(11-20)-oriented RbCrSe2 surface (R3m), 5.7 Å film | PBEsol | electron affinity: 3.07 eV